{"formula": "Ca₂GeHfO₆", "sg": "I4/m, tetragonal", "xc": "DFT (r2SCAN)", "median photon energy hν for optical transitions [eV]": 9.525}
{"formula": "Hf₂S₆Ti", "sg": "R3̄, rhombohedral", "case": "at 2 GPa", "xc": "rev-vdW-DF2", "median photon energy hν for optical transitions [eV]": 2.499}
{"formula": "InO₈P₂Sb", "sg": "C2/m, monoclinic", "xc": "HSE06+BSE", "median photon energy hν for optical transitions [eV]": 7.341}
{"formula": "wadsleyite (Mg2SiO4)", "sg": "Imma", "case": "at 20 GPa", "xc": "DFT-PBEsol", "median photon energy hν for optical transitions [eV]": 12.94}
{"formula": "Cl₆IRb", "sg": "R3̄m, rhombohedral", "xc": "DFT (LDA)", "median photon energy hν for optical transitions [eV]": 3.786}
{"formula": "CsScSe₂", "sg": "Immm, orthorhombic", "case": "at 8 GPa", "xc": "rMS-RPBEl", "median photon energy hν for optical transitions [eV]": 5.457}
{"formula": "BiMgN₄SbZn", "sg": "Pc, monoclinic", "case": "-1% biaxial strain in the (001) plane", "xc": "DFT-PBEsol", "median photon energy hν for optical transitions [eV]": 4.143, "E_strain [meV/atom]": 0.625, "mean biaxial stress (tension positive) [GPa]": -0.603}
{"formula": "MgLa2HfO6", "sg": "R3", "case": "on the lattice of MgY2HfO6", "xc": "DFT-PBEsol", "median photon energy hν for optical transitions [eV]": 8.424}
{"formula": "In4Al2NAs5", "sg": "P3m1", "case": "at 3 GPa", "xc": "TASK", "remark": "doubtful: so small a gap may close between the k-points", "median photon energy hν for optical transitions [eV]": 5.008}
{"formula": "lead borophosphate (PbBPO₅)", "sg": "P3₁21, trigonal", "case": "+1.2% biaxial strain in the (10-10) plane", "xc": "DFT (r2SCAN)", "median photon energy hν for optical transitions [eV]": 10.30, "E_strain [meV/atom]": 1.817, "mean biaxial stress (tension positive) [GPa]": 2.415}
{"formula": "AlGa₄InN₆", "sg": "P3, trigonal", "case": "-1.5% uniaxial strain along [0001], other dimensions held", "xc": "DFT-PBEsol", "median photon energy hν for optical transitions [eV]": 7.254, "E_strain [meV/atom]": 3.037, "uniaxial stress (tension positive) [GPa]": -5.307}
{"formula": "AuCs₅O₂Se", "sg": "P4/mmm, tetragonal", "xc": "DFT (r2SCAN)", "median photon energy hν for optical transitions [eV]": 6.418}
{"formula": "lead orthogermanate (Pb₂GeO₄)", "sg": "I4/mmm, tetragonal", "xc": "HSE06+BSE", "median photon energy hν for optical transitions [eV]": 5.854}
{"formula": "Bi₂Ca₅O₂", "sg": "P4/mmm, tetragonal", "case": "+3.6% biaxial strain in the (001) plane, other dimensions held", "xc": "DFT-PBEsol", "median photon energy hν for optical transitions [eV]": 3.345, "E_strain [meV/atom]": 23.73, "mean biaxial stress (tension positive) [GPa]": 4.287}
{"formula": "pyrochlore bismuth tin oxide", "case": "+2% uniaxial strain along [110]", "xc": "TASK", "median photon energy hν for optical transitions [eV]": 7.524}
{"formula": "O₆Pd₃Zn", "sg": "Cmmm, orthorhombic", "xc": "DFT (r2SCAN)", "median photon energy hν for optical transitions [eV]": 2.669}